Calculated properties

According to r2SCAN+rVV10, Ba2Zr7O16 (R-3, rhombohedral) has a magnetization M of 0.00 Bohr magnetons per atom.
At the r2SCANh level, ordered BeSnAs1.5P0.5 (C2, monoclinic) shows a magnetization M of 0.00 Bohr magnetons per atom.
According to HSE06+D3, CuTaS3 (Pnma, orthorhombic) has a magnetization M of 0.00 Bohr magnetons per atom.
At the r2SCAN level, CaGa2As2 (P2/m) shows a magnetization M of 0.00 Bohr magnetons per atom.
At the r2SCAN+rVV10 level, Sr2PrInTe5 (Cmc21, orthorhombic) (remark: 4f moments left out) shows a magnetization M of 0.00 Bohr magnetons per atom.
According to HSE06, CuAu-ordered CuGaSe2 has a magnetization M of 0.00 Bohr magnetons per atom.
According to r2SCAN, Ca2AuTaO6 (P21/m, monoclinic) has a magnetization M of 0.00 Bohr magnetons per atom.
According to r2SCAN, Sr3Ta2O8 (C2/c, monoclinic) has a magnetization M of 0.00 Bohr magnetons per atom.